ordered GaAs0.6Sb0.4 (space group Cm), -3.6% biaxial strain in the (001) plane | MACE-MPA-0 (machine-learned potential) | E_strain: 19.29 meV atom⁻¹ | average in-plane stress (tensile positive): -3.434 GPa
V2CO (space group R-3m), +2% biaxial strain in the (0001) plane | GGA-PBE (remark: doubtful: it includes the strain energy of another functional's geometry) | E_strain: 0.016 meV atom⁻¹